Computed values

ordered Zn0.5Cd0.5Se2 (P21/c) by WC (remark: doubtful: it includes the strain energy of another functional's geometry) → excess enthalpy over a mechanical mixture of Pa-3 CdSe2 and Pa-3 ZnSe2 3.233 meV/atom